We ran r²SCAN+rVV10 on Y6Bi3As2Te in C2/m and found that its unscreened intraband plasma energy is 2.94 eV, its minimum unscreened plasma energy over polarizations is 2.73 eV, its lowest plasmon energy ħω_pl is 0.75 eV, its energy width of the transparent range above the plasmon is 0.00 eV, its fraction of incident sunlight absorbed by an opaque specimen is 63 % and its visible transmittance T$_{vis}$ at a film thickness of 10 nm is 39 %.